Calculated properties

Compound	Symmetry	System	Method	Remark	Electron effective mass [electron masses]
ZrHf₂GeSi₂N₈	C2	uniaxial strain ε = +1% along [010]	vdW-DF-cx	doubtful: the differences between the cells may be largely numerical noise or rounding	0.64
Al₄SbAs₃	P4̄3m	uniaxial strain ε = -1.5% along [001]	SCAN	-	0.17
Zr₃Mg₂O₈	P6₃mc	-	r2SCAN+rVV10	-	1.94
MgHgSe2	P-4m2	-	DFT (PBEsol)	-	0.07